Computed values

When a vacancy of O next to a vacancy of O in HfZrO4 (space group Pc) (on the O site with 2 Hf + 1 Zr neighbours at a mean 2.11 Å and the O site with 2 Hf + 2 Zr neighbours at a mean 2.19 Å, net spin 0 μB at charge +2 and 1 μB at charge +1) is calculated with HISS (remark: a lower electronic state was found; from an extrapolated curve; such barriers missed their lab check, and real ones can be far lower), the classical barrier to electron trapping by the defect in charge state +2, from configuration-coordinate curves is 0.12 eV.
When a Bi substitutional on Al in cubic Al8 As7 Sb1 (space group F4̄3m) (an ordered alloy, on the 16e site with 4 As neighbours at a mean 2.48 Å) is calculated with r2SCAN, the number of unpaired electrons per defect of charge +2 is 0.0, the number of unpaired electrons per defect of charge +1 is 1, the number of unpaired electrons per defect of charge 0 is 0.0 and the m_loc(Bi), q = +1, PAW-sphere projection is -0.01 μB.
When gaseous Ta(O)H(OiPr)2 (name: hydridodiisopropoxooxotantalum) is calculated with G0W0@ωB97X-D3(BJ)//ωB97X-D3(BJ) (remark: not checked against measurements), the binding energy of occupied level 7, counted from the highest, with levels of like energy grouped is 12.2 eV, the binding energy of occupied level 8, counted from the highest, with levels of like energy grouped is 13.2 eV, the binding energy of occupied level 9, counted from the highest, with levels of like energy grouped is 13.4 eV, the binding energy of occupied level 10, counted from the highest, with levels of like energy grouped is 14.1 eV, the binding energy of occupied level 11, counted from the highest, with levels of like energy grouped is 14.1 eV and the binding energy of occupied level 12, counted from the highest, with levels of like energy grouped is 15.2 eV.
We ran DD-r2SCAN on Ga on Zn's site next to a vacancy of In in InGaZnO4 (space group P2/m) (with its cations ordered, on the In site with 6 O neighbours at a mean 2.19 Å, net spin 2 μB at charge +2 and 1 μB at charge +1) (remark: the same atoms are lower as another defect) and found that its configuration-coordinate difference ΔQ between the q = +2 and q = +1 equilibrium geometries is 3.01 amu^½ Å and its largest single-atom relaxation between charge states +2 and +1 is 0.20 Å.
When Y in solid solution in orthorhombic titanium disilicide (space group Fddd) (rich limits set by the pure elements or spontaneous vacancies, ignoring other compounds) is calculated with RPBE on r2SCAN geometries (remark: the same calculation in r2SCAN missed its lab check; this route is in doubt), the equilibrium E_a for Ti-vacancy-assisted diffusion from the ground-state site, Ti-rich is 7.68 eV and the Si-rich equilibrium activation enthalpy of diffusion via V_Ti, with its most stable site as the zero of energy is 5.59 eV.
When a surface Co atom (bonded to 9 Co, and to Cl of the adsorbate; level with the adsorbate-free surface's top heavy atom; one of 6 alike) beside reacted GaCl3 (split into ClGa (on Co) and 2 × Cl (on Co)) on pristine cobalt (0001) substrate (coverage 1.19 per nm²) is calculated with r2SCAN ΔSCF on r2SCAN+rVV10 geometries (remark: its lab check passed, but had no case like this; its calibration, in a metal, may not carry over; other products may be lower; about the mean of a spin-split line), the binding energy of the Co 2p3/2 photoemission line (zero at the Fermi level, calibrated using one measured line) is 778.27 eV.
When an O atom (bonded to 2 Ga and 1 Zn; 2.58 Å from the defect) at an O vacancy (charge +2; the missing O was bonded to 2 Ga and 1 Zn; nearest metals Ga at 1.8 Å, Zn at 2.4 Å, Ga at 2.5 Å, Ga at 3.2 Å and Ga at 3.5 Å) in amorphous ternary oxide containing gallium and zinc in a mole ratio of 5 to 1 is calculated with r2SCAN (remark: such values missed their lab check; a learned potential made the glass), the ¹⁷O quadrupolar coupling constant C_Q is 4.47 MHz and the asymmetry parameter of the nuclear quadrupole interaction is 0.48.
We ran r2SCAN ΔSCF on r2SCAN+rVV10 geometries on a Ga atom (in C4H10Ga; bonded to 2 C, and to 2 O of the surface) of the adsorbed product of the step O-H* + GaEt3 → O-GaEt2* + C2H6 on hydroxylated β-Ga₂O₃(010) (5.8 terminal OH/nm², 5.8 bridging OH/nm²) (coverage 0.73 per nm²) (remark: its lab check passed, but had no case like this; the product may have lower forms) and found that its Ga 2p3/2 CLS relative to the substrate component is -0.48 eV, its initial-state component of the Ga 2p3/2 binding energy shift with respect to the substrate line is -0.18 eV and its Ga 2p3/2 XPS shift due to final-state effects, measured from the substrate's own peak is -0.30 eV.
When an Al–vacancy defect pair (Al_Si–V_Si) in 4H-carborundum (space group P6₃mc) (on the hexagonal site of Si and the quasi-cubic site of Si, net spin 1 μB at charge 0 and 2 μB at charge -1, in a metastable form at charge 0) is calculated with DD-r2SCAN (remark: the same atoms are lower as another defect; may be a broken-symmetry spin state; the spin is unsure; the pair isn't bound at some charges), the (0/1−) acceptor level above the valence band is 0.62 eV and the (0/1−) acceptor level below the conduction band is 2.88 eV.
When the reaction SiHCl2* → SiHCl* + Cl* (decomposition of an adsorbed fragment; the group's Cl moves to a surface Si atom that is three or more bonds from its site, and its Si atom bonds to a surface Si atom that is two bonds from its site) at the two atoms of one dimer (Si-SiHCl2 and Si-H) on otherwise clean Si(001)-2×1 (2.36 nm² cell) is calculated with r2SCAN+rVV10 (remark: the reference surface relaxed to a lower form), the zero-point energy difference between transition state and initial state is -0.02 eV.
When the reaction Pt(MeCp)Me3 → Pt(MeCp)Me2* + Me* (dissociative adsorption) on clean tungsten (110) surface (1.13 nm² cell) is calculated with r2SCAN+rVV10, the ZPE correction to the reaction energy, separated reactants → product is -0.07 eV.
We ran LAK ΔSCF on r2SCAN geometries on an O atom (neighbours Ga at 1.85 Å (which has 4 O), Zn at 1.94 Å (4 O), Zn at 1.99 Å (4 O); 2.36 Å from the defect) at an O vacancy (charge +2; the missing O was bonded to 1 Ga and 2 Zn; nearest metals Zn at 2.0 Å, Zn at 2.7 Å, Ga at 2.7 Å, Zn at 2.8 Å and Zn at 3.0 Å) in amorphous ternary oxide containing gallium and zinc in a mole ratio of 1 to 5 (remark: not checked against measurements; a learned potential made the glass; includes a lasting rearrangement of the glass; without the cell's charged background, about 0.2 eV higher per unit of positive charge) and found that its oxygen 1s core-level binding energy minus its mean value in the film without defects is 0.08 eV.
We ran HSE06 on a Si–H defect pair (Si_Hf–Hᵢ) in zircon-type hafnium orthosilicate (in its lowest form at each charge) (remark: not checked against measurements) and found that its hydrostatic strain-induced shift in formation energy for charge state q = +1 at ΔV/V = -1.5%, with E_F at the valence band maximum is -124 meV, its hydrostatic strain-induced shift in formation energy for charge state q = +1 at ΔV/V = +1.5%, with E_F at the valence band maximum is 97 meV, its ΔE_form (-2% biaxial strain, (001) plane, q = +1, E_F at VBM) is -644 meV, its ΔE_form (+2% biaxial strain, (001) plane, q = +1, E_F at VBM) is 468 meV, its formation energy at -1% strain under [100] uniaxial stress relative to the unstrained crystal, charge state +1, energetically most favourable orientation, Fermi level at the valence band maximum is -220 meV and its formation energy at +1% strain under [100] uniaxial stress relative to the unstrained crystal, charge state +1, energetically most favourable orientation, Fermi level at the valence band maximum is 39 meV.
We ran ωB97M-V/C-PCM//B3LYP-D4 on the aqueous cleavage of the Si-C bond of SiF3-CH2Cl (a cluster model of a low-k film, as made or after a plasma) by water (3 further explicit waters, in pure water, associative path) (remark: this method missed its lab check) and found that its overall free-energy barrier ΔG‡ (25 °C, largest climb from the reactants or any earlier minimum) is 140.3 kJ mol⁻¹ and its base-10 logarithm of the per-bond Eyring rate (s⁻¹) in neat water at 25 °C is -11.8.
We ran r2SCAN ΔSCF on r2SCAN+rVV10 geometries on a C atom (in C7H12HfNO; bonded to H, 2 C and Hf; one of 5 alike) of the adsorbed product of the step O-Hf(C5H5)(NMe2)2* + H2O → O-Hf(C5H5)(NMe2)(OH)* + HNMe2 (earlier: HfCp(NMe2)3 binds at O-H and loses NMe2 as HNMe2) on monoclinic ZrO₂(001) hydroxylated to 7.5 bridged OH groups/nm² (coverage 0.93 per nm²) (remark: its lab check passed, but had no case like this; the product may have lower forms) and found that its C 1s BE (vs. E_vac of the adsorbate-free surface, one-point calibration to experiment) is 289.65 eV.
We ran ωB97M-V//ωB97X-D3(BJ) on the vapor-phase abstraction reaction of AlH(CH₃)₂ with fluorine atoms producing AlH(CH₂)(CH₃) and HF and found that its enthalpy of reaction at 298 K is -150.1 kJ mol⁻¹, its reaction Gibbs free energy (T = 100 °C, p = 1 bar) is -154.9 kJ mol⁻¹, its reaction Gibbs free energy (T = 200 °C, p = 1 bar) is -156.8 kJ mol⁻¹, its reaction Gibbs free energy (T = 300 °C, p = 1 bar) is -158.8 kJ mol⁻¹ and its reaction Gibbs free energy (T = 400 °C, p = 1 bar) is -160.8 kJ mol⁻¹.
When an unsupported nanowire of diameter 0.87 nm with its axis along [111], made of cubic ruthenium monosilicide (space group Pm3̄m) (24 atoms per repeat, as Ru12Si12) is calculated with PBEsol + non-self-consistent spin-orbit coupling on rescaled r2SCAN geometries, the DOS at E_F is 0.743 states/(eV atom).
When the gas-phase ligand-exchange reaction TaH₃I₂ + SiH₄ → TaH₄I + SiH₃I is calculated with ωB97X-D3(BJ), the Ta–H internuclear separation for the new bond in the first-listed product is 1.75 Å, the Mayer bond order between the newly bonded Ta and H atoms in the first product is 0.97, the q_Hirshfeld(Ta) in product 1 is 0.52 e, the new Si–I bond length in the second product is 2.42 Å, the Mayer bond order (MBO) of the newly formed Si–I bond in the second product is 1.14 and the Hirshfeld charge of the silicon atom in the second product is 0.28 e.
We ran LAK ΔSCF on r2SCAN geometries on an In atom (neighbours O at 2.05, 2.12, 2.15 and 2.22 Å; H at 1.89 Å; nearest metal In at 3.13 Å; 1.89 Å from the defect) at an O vacancy holding one H (charge +1; as H on metal; the missing O was bonded to 3 In and 1 Zn; nearest metals In at 2.0 Å, Zn at 2.2 Å, In at 2.2 Å, In at 2.7 Å and Zn at 3.3 Å) in amorphous ternary oxide containing indium and zinc in a mole ratio of 2 to 1 (remark: not checked against measurements; a learned potential made the glass; without the cell's charged background, about 0.2 eV higher per unit of positive charge) and found that its indium 3d core-level binding energy minus its mean value in the film without defects is 0.10 eV.
When an In atom (bonded to 5 O at 2.02 to 2.27 Å) in amorphous multicomponent oxide with In, Ga and Zn cations in a mole ratio of 10:1:1 (defect-free, quenched sample 6) is calculated with r2SCAN (remark: such values missed their lab check, which had only other elements; a learned potential made the glass), the C_Q(¹¹⁵In) is -108 MHz and the asymmetry parameter of the nuclear quadrupole interaction is 0.74.
When one impact of a neutral 25 eV Ar atom on GaN(0001) covered with ¾ Cl per top-layer Ga (incident along the normal, on a line that passes 1.42 Å from Cl 1.8 Å above the top and 0.16 Å from Ga 0.1 Å below the top, slab at 0 K) is calculated with r2SCAN+rVV10 on r2SCAN geometries (remark: not checked against measurements; one trajectory, not a mean; too near zero to tell its sign), the post-impact energy of the relaxed slab and all species leaving it, kinetic energy excluded, with respect to the original slab and the isolated projectile is 0.10 eV.
When a gain peak (mostly the antisymmetric C-H stretch of CH3 bonded to C) in the infrared difference spectrum (after less before, reacting groups only, field normal to the surface, 20 cm-1 line width) of the step Ru(EtCp)2 → C14H17Ru* + H* (Ru(EtCp)2 dissociates at a C-H bond of an ethyl's CH3) on pristine Ir(111) slab (1.0 nm² cell) is calculated with r2SCAN+rVV10 (remark: not checked against measurements; the product may have lower forms), the IR intensity gained per cell (single-line equivalent at equal height) is 6.2 km/mol.
We ran ωB97M-V/SMD//B3LYP-D4 on Ge-Ge bond cleavage by HF in the germanium cluster model GeH₂(GeH₃)-GeH₃ in water (1 further explicit water, etchant at 1 mol/L, direct path with no adduct) (remark: this method missed its lab check; the change with temperature is unreliable; ωB97M-V's barriers for Ge and SiGe are far above those from measured etch rates) and found that its overall free-energy barrier ΔG‡ (80 °C, largest climb from the reactants or any earlier minimum) is 208.2 kJ mol⁻¹ and its log10 of the pseudo-first-order Eyring rate constant per bond in s⁻¹ at 80 °C and 1 mol/L etchant is -17.9.
We ran ωB97M-V//ωB97X-D3(BJ) on the gas-phase dissociation MnCp(CO)2(CNMe)⁻ → Mn(CO)2(CNMe)⁻ + Cp (CNMe: methyl isocyanide) (remark: not checked against measurements; the double hybrid and the other functionals disagree; spin-contaminated; the ion is at best metastable; a dipole-bound anion wouldn't show in this basis) and found that its D(0 K) is 3.15 eV.
When substitutional N on the O site in amorphous In-Zn-O (In:Zn = 1:1) is calculated with HISS (remark: a learned potential made the glass; not checked against measurements, and a related check on crystals missed; the sites that gave a value needn't be typical), the site-to-site spread (1σ) in the reaction energy of filling V_O from ½N₂ (empty q = 0, filled q = -1, E_F at the CBM) is 0.42 eV.
We ran G0W0@ωB97X-D3(BJ)//ωB97X-D3(BJ) on gaseous W(CO)5(SMe2) (name: pentacarbonyl(dimethyl sulfide)tungsten) (remark: not checked against measurements) and found that its binding energy of occupied level 13, counted from the highest, with levels of like energy grouped is 15.3 eV, its binding energy of occupied level 14, counted from the highest, with levels of like energy grouped is 15.7 eV, its binding energy of occupied level 15, counted from the highest, with levels of like energy grouped is 15.7 eV, its binding energy of occupied level 16, counted from the highest, with levels of like energy grouped is 16.0 eV, its binding energy of occupied level 17, counted from the highest, with levels of like energy grouped is 16.2 eV and its binding energy of occupied level 18, counted from the highest, with levels of like energy grouped is 16.4 eV.
When (100) cleavage through a layer of substitutional Hf on Cu sites in cubic copper (space group Fm3̄m) (3.92 Hf per nm² or 1 per 4 primitive cells of the plane, neutral cell, cut between atomic planes 1.79 Å apart) is calculated with PBEsol on rescaled r2SCAN geometries (remark: not checked against measurements), the energy per unit cross-sectional area to cleave into two relaxed surfaces is 3.60 J m-2.
When interstitial-type O defect near the interface of an orthorhombic Hf₀.₅Zr₀.₅O₂(100) layer on non-crystalline SiO₂ (0.1 Å into the orthorhombic Hf0.5Zr0.5O2 from interface 1, bonded to 2 Hf + 1 Zr at charge +1, bonded to 1 Hf + 1 Si + 1 Zr at charge -2) is calculated with HSE06 (remark: one site in one model; the defect moves or rebonds away from this site; this method missed its lab check), the ε(+1/0) − E_VBM (orthorhombic Hf₀.₅Zr₀.₅O₂) is 1.77 eV, the (+1/0) defect level below E_C of o-Hf₀.₅Zr₀.₅O₂ is 3.79 eV, the thermodynamic charge-state transition energy (+1/0) measured from the valence band top of amorphous SiO₂ is 2.37 eV, the trap depth below the conduction band of amorphous SiO₂, +1/0 transition is 5.11 eV, the ε(0/-2) − E_VBM (orthorhombic Hf₀.₅Zr₀.₅O₂) is 2.12 eV and the (0/-2) defect level below E_C of o-Hf₀.₅Zr₀.₅O₂ is 3.45 eV.
When a neutral Pb atom on Ge's site in Ge(110):H (1.36 nm² cell) is calculated with RPBE//r2SCAN+rVV10 (remark: r2SCAN+rVV10 missed its lab check), the surface segregation energy referenced to layer 6, negative if favored is 0.08 eV, the E(layer 2) − E(layer 6) is -0.10 eV, the segregation energy from the 6th to the 3rd atomic layer, negative if favorable is -0.02 eV and the energy change on moving the atom from the sixth to the fourth layer is -0.01 eV.
We ran binary-encounter-Bethe (BEB) theory on G0W0 levels//ωB97X-D3(BJ) on gaseous Ni(CO)3(NH3) (name: amminetricarbonylnickel) (remark: not checked against measurements) and found that its ⟨σ_ion v⟩ for Maxwellian electrons at kT_e = 2 eV is 7.1e-16 m³/s, its ⟨σ_ion v⟩ for Maxwellian electrons at kT_e = 3 eV is 4e-15 m³/s, its ⟨σ_ion v⟩ for Maxwellian electrons at kT_e = 5 eV is 2.1e-14 m³/s and its ⟨σ_ion v⟩ for Maxwellian electrons at kT_e = 10 eV is 1e-13 m³/s.
When the reaction P=O + H2 → P(H)-OH of one molecule with one P=O bond in BPSG oxide with atomic ratios B/Si = 3/14 and P/Si = 2/14 (simulation cell Si₂₈B₆P₄O₇₅) (at one 1.45 Å bond picked for a low product, with the attacked P bonded to 4 O, and the double bond's O to 1 P) is calculated with rev-vdW-DF2 on r2SCAN+rVV10 geometries (remark: barely checked against measurements; the glass is a bond-switching model; other bonds change too; probably about 0.2 eV too low, to judge by coupled cluster on molecules), the reaction barrier measured from the free molecule and the empty glass is 2.05 eV and the transition-state energy above the molecule's lowest state beside the bond is 1.64 eV.
When the reaction AlH(CH3)2* → AlH(CH3)* + CH3* on Al-terminated γ-TiAl(110) precovered with 17.5 F per nm² (1.37 nm² cell) is calculated with RPBE//rev-vdW-DF2 (remark: this method puts whole depositions too far uphill; the surface itself rearranges; an adsorbed state may be short-lived; it may split as it lands; the layer rearranges into a lower form than its reference; the layer has a lower arrangement that the search missed; the search may have missed a lower arrangement of the layer; may include a further rebuilding of the surface), the reaction energy relative to isolated adsorbed species, without coadsorbate interactions is -0.45 eV.